Simulation summary

Compound; Space group; Theory; Result
intermetallic BaLa2Ga6; P6/mmm, #191; r²SCAN; "interband ε2 (0.5 eV) 24; interband ε2 (0.75 eV) 21; interband ε2 (1 eV) 17; interband ε2 (1.25 eV) 24; interband ε2 (1.5 eV) 24; interband ε2 (2 eV) 11"
cobalt vanadium germanide Co2VGe; Fm-3m, #225; r²SCAN; "interband ε2 (0.5 eV) 17; interband ε2 (0.75 eV) 14; interband ε2 (1 eV) 13; interband ε2 (1.25 eV) 11; interband ε2 (1.5 eV) 11; interband ε2 (2 eV) 13"
Sr2Cu3Si2; C2/m; r²SCAN; "interband ε2 (3 eV) 9.7; interband ε2 (5 eV) 5.8"
CaPt2ZnAl; I-4m2; r²SCAN; "interband ε2 (3 eV) 9.4; interband ε2 (5 eV) 4.2"